DFT results

The Ga_Nb defect in hexagonal niobium disilicide (P6_222, hexagonal) was studied in r²SCAN, where its Bader charge of Ga equals 0.32 e, its magnetic moment of Ga equals 0 μB, its relaxation volume equals 1.9 Å³, its shortest Ga-Si distance equals 2.57 Å and its shortest Ga-Nb distance equals 2.95 Å. Within r2SCAN on r2SCAN+rVV10 geometries, a surface Ga atom (bonded to 3 O, and to C of the adsorbate; 0.2 Å below the adsorbate-free surface's top heavy atom) beside reacted hexafluorobutadiene (split into F (on Ga) and C4F5 (on Ga and O)) on bare β-Ga2O3(010) (coverage 0.73 per nm²) (remark: the surface is metastable, as it has a lower form; other products may be lower) is found to have a Bader charge of Ga (ground state) of 1.68 e and a Bader charge of Ga (with the core hole, counting its charge) of 2.00 e.